| Compound | Space group | Case | Theory | Remark | Result |
|---|---|---|---|---|---|
| gas-phase dissociation GeMeI3 → GeMeI2 + I | - | - | PBE0-D3(BJ)//ωB97X-D3(BJ) | not checked against measurements | bond dissociation energy (BDE) at 0 K 2.61 eV |
| gas-phase InBr3⁺ production via e⁻ + InBr3(CO) → InBr3⁺ + CO + 2e⁻ | - | - | ωB97M-V//ωB97X-D3(BJ) | not checked against measurements | thermochemical threshold Eth(0 K) 10.47 eV |
| lone Na atom on a substrate-free h-BN monolayer with a four-atom hole left by taking out one B and its three nearest neighbours | - | relaxed adsorbed position, 68 atoms per periodic cell of the sheet | HSE06+rVV10 on r2SCAN+rVV10 geometries | - | ε_HOMO relative to E_vac on the atom's side -2.69 eV; lowest unoccupied eigenvalue aligned to the electrostatic vacuum potential on the atom's side -1.87 eV |
| 1,4-di-tert-butyl-1,4-diazabutadiene adsorbed on hydroxylated α-Al2O3(0001), with 15.3 bridging OH per nm² | - | coverage 0.73 per nm², intact | r2SCAN+rVV10 | - | surface deformation energy 0.04 eV; ΔE_def of the adsorbate 0.09 eV; adsorbate-slab interaction energy, excluding deformation energies -1.01 eV; nonlocal dispersion component of E_ads -0.59 eV |
| hydroxylated tetragonal SrTiO3(001), SrO-ended, with 3.3 OH that bridge two Sr and 3.3 lattice OH per nm² | - | - | PBEsol ΔSCF on r2SCAN+rVV10 geometries | its lab check passed, but had no case like this; the real surface's full reconstruction is left out; the surface is metastable, as it has a lower form | interior O 1s BE (depth ≈ 5 Å, vs. E_vac, one-point calibration to experiment) 532.71 eV |
| threefold-coordinated Si with two C and one N neighbours and an unpaired dangling bond, near the nitrided SiO2/4H-SiC(11-20) interface | - | 0.6 Å into the 4H-SiC from interface 2, total charge +1, reaction: Si-H + H on an anion → bare Si + H2 | HISS + transition-state theory with a kT/h prefactor | one path at one site in one model; the reactants have a lower arrangement; the same calculation in HSE06 missed its lab check | decadic logarithm of the forward rate constant in 1/s, corrected for zero-point energy, at 125 °C 5.0; decadic logarithm of the forward rate constant in 1/s, corrected for zero-point energy, at 400 °C 8.5 |
| gaseous MgCl(OMe) | - | name: chloro(methoxo)magnesium | PBE0-D3(BJ)//ωB97X-D3(BJ) | not checked against measurements | vertical IE 9.74 eV; adiabatic ionization energy 9.32 eV; vertical electron affinity 0.29 eV; adiabatic electron affinity 0.82 eV; anion VDE 1.68 eV |
| the gas-phase dissociative ionization e⁻ + Ni(MeCp)F → NiF⁺ + MeCp + 2 e⁻ | - | - | B2GP-PLYP-D3(BJ)//ωB97X-D3(BJ) | not checked against measurements | thermochemical threshold Eth(0 K) 12.72 eV |
| polar dissociation of an isolated MnH(CO)4 molecule to MnH(CO)3⁻ and CO⁺ by electron impact | - | - | ωB97M-V//ωB97X-D3(BJ) | not checked against measurements; the double hybrid and the other functionals disagree; spin-contaminated | thermochemical threshold Eth(0 K) 14.09 eV |
| wurtzite GaN | P63mc | interstitial H, charge +1, C3v symmetry, atom: the defect's H, with 1 N and 1 Ga as neighbours | r2SCAN | - | bond angle θ(N-H-Ga) 179 deg |
| aqueous species Pd(OH)4²⁻ | - | S = 0 state in square-planar geometry | B3LYP-D4/C-PCM with no outer waters | - | r(Pd-OH) 2.041 Å |
| aqueous-phase reaction of NH3 with SiH(SiH3)2-SiH3 (Si cluster model) that breaks the Si-Si bond | - | 3 additional explicit water molecules, 1 M etchant, direct pathway without adduct formation | ωB97M-V/C-PCM//B3LYP-D4 | this method missed its lab check | Gibbs free energy barrier at 25 °C (largest rise from the reactants or any preceding minimum) 152.7 kJ mol⁻¹; lg(k/s⁻¹) per bond from Eyring theory at 25 °C and c(etchant) = 1 mol/L -14.0 |